Crystal	Symmetry	System	Method	Remark	Result
Ni₂Cu₄Al₉	P-3m1	substitutional Ag on the Ni site, 1 in 6	r²SCAN	-	average DOS within approximately ±0.4 eV of the Fermi level 0.221 states/eV per atom
Ti₄AgCu₃Al₄	Amm2	neutral Al vacancy defect (next to 1 Ag, 2 Al, 3 Cu and 6 Ti), 36-atom cell	r2SCAN+rVV10	-	average DOS within approximately ±0.4 eV of the Fermi level 0.550 states/eV per atom; near-EF spin polarization 1.78 %; maximum spin magnetic moment on a single atom 1.228 Bohr magnetons
TaSn₂S₂Se₄	P3m1	neutral Ta vacancy defect, 36-atom cell	rVV10	-	average DOS within approximately ±0.4 eV of the Fermi level 0.302 states/eV per atom
Ti₅Ir₃	P6₃/mcm	-	LDA	-	average DOS within approximately ±0.4 eV of the Fermi level 1.082 states/eV per atom
Pd3S4	Fd-3m	-	r2SCAN+rVV10	-	average DOS within approximately ±0.4 eV of the Fermi level 0.412 states/eV per atom
SrCu	P6₃/mmc	substitutional Pd on the Cu site (site 2 of 2), 1 in 16	GGA-PBEsol	-	average DOS within approximately ±0.4 eV of the Fermi level 0.581 states/eV per atom
TaGe2	P6222	-	GGA-PBEsol	-	average DOS within approximately ±0.4 eV of the Fermi level 0.322 states/eV per atom
δ-Al₃Ni₂	-	substitutional Zn on the Ni site, 1 in 12	GGA-PBEsol	-	average DOS within approximately ±0.4 eV of the Fermi level 0.259 states/eV per atom
Sr8PtBi5	I-4	neutral Sr interstitial, 28-atom cell	r²SCAN	-	average DOS within approximately ±0.4 eV of the Fermi level 0.050 states/eV per atom
Ti₅Al₂C₃ MAX phase	-	-	LDA	-	average DOS within approximately ±0.4 eV of the Fermi level 0.364 states/eV per atom
HfCo₂Ga	Fm-3m	neutral antisite Co on the Hf sublattice, 32-atom cell	r²SCAN	-	average DOS within approximately ±0.4 eV of the Fermi level 0.435 states/eV per atom; near-EF spin polarization 32.07 %; total spin magnetic moment of the cell 13.07 Bohr magnetons; maximum spin magnetic moment on a single atom 2.198 Bohr magnetons
Y6As3TeS2	C2/m	neutral Y vacancy (next to 3 As, 1 S and 2 Te), 36-atom cell	GGA-PBEsol	doubtful: it relaxed to a cell whose proportions differ from the given one's by over 8%	average DOS within approximately ±0.4 eV of the Fermi level 0.274 states/eV per atom
CaAgAl₆	P4/mmm	neutral antisite Al on the Ca sublattice, 32-atom cell	r²SCAN	-	average DOS within approximately ±0.4 eV of the Fermi level 0.254 states/eV per atom
CaMg₂LaAg₄	R-3m	neutral antisite Ag on the Ca sublattice, 32-atom cell	vdW-DF2	-	average DOS within approximately ±0.4 eV of the Fermi level 0.551 states/eV per atom
Ca₄RhPd₃	P4/mmm	neutral antisite Rh on the Pd sublattice (site 1 of 3), 32-atom cell	SG4	-	average DOS within approximately ±0.4 eV of the Fermi level 0.406 states/eV per atom
Zr₃S₂Te₄	P3m1	substitutional Se on the S site (site 1 of 2), 25% Se	rVV10	-	average DOS within approximately ±0.4 eV of the Fermi level 0.326 states/eV per atom
Mg₂InBi	Pmmn	substitutional Hg on the In site, 1 in 8	HSE	-	average DOS within approximately ±0.4 eV of the Fermi level 0.400 states/eV per atom
CdSnS₂	P4/mmm	neutral Cd interstitial, 32-atom cell	BEEF-vdW	-	average DOS within approximately ±0.4 eV of the Fermi level 0.199 states/eV per atom
Hf3Zn3N	Fd-3m	Co substituting for Zn (12-fold site), 1 in 12	HISS	-	average DOS within approximately ±0.4 eV of the Fermi level 0.430 states/eV per atom
Ti₂Pt₉In	P4/mmm	substitutional vanadium on the Ti site, 1 in 4	HISS	-	average DOS within approximately ±0.4 eV of the Fermi level 0.311 states/eV per atom; near-EF spin polarization -21.52 %; maximum spin magnetic moment on a single atom 1.810 Bohr magnetons
AgCu₈In₃	P3m1	neutral In vacancy defect (next to 12 Cu and 4 In), 36-atom cell	HSE03	-	average DOS within approximately ±0.4 eV of the Fermi level 0.286 states/eV per atom
TiIrGe	Pnma	-	MS-B86bl	-	average DOS within approximately ±0.4 eV of the Fermi level 0.648 states/eV per atom
TaZn₇	Fm-3m	substitutional Hg on the Zn site (next to 12 Zn), 1 in 28	SG4	-	average DOS within approximately ±0.4 eV of the Fermi level 0.343 states/eV per atom
Mo2V2S3Se5	Pm	Ta substituting for V (site 2 of 2), 1 in 4	r2SCAN+D3(BJ)-ATM	-	average DOS within approximately ±0.4 eV of the Fermi level 0.493 states/eV per atom